At the r2SCAN level, P substituting for N (site 1 of 3) in SrMg2CrN4 [#31] (substituted fraction x = 1/16) shows a substitutional energy of 1.07 eV. According to PBEsol, the (100) surface of K4AgCl5 [I4] (19.1 Å film) (remark: doubtful: this method may have relaxed the cell to another structure than the given one) has a CBM depth below vacuum of 2.02 eV.